DFT results

Task: estimate the r2SCAN+SOC result for a (100)-oriented ordered InP0.4As0.2Sb0.4 surface in Imm2 (t_film = 8.7 Å) (remark: doubtful: it includes the strain energy of another functional's geometry).
Answer: surface formation energy 0.52 J m-2